Compound; Symmetry; System; Method; Remark; Au–N nearest-neighbour bond length for charge -2 [angstrom]; Au–N nearest-neighbour bond length for charge -3 [angstrom]
YAl3N4; Cm, No. 8; interstitial Au atom, alloy with an ordered atomic arrangement; HSE06; "the guest may have taken a host atom's site; this charge state isn't settled"; 2.40; 2.45